Calculated properties

Within DFT (r2SCAN), TaOsIrBe [F-43m, No. 216] is found to have a K_0 of 287 GPa.
GdRu4Si4 [P4/nmm, No. 129] was studied in DFT (r2SCAN), where its K_0 equals 196 GPa.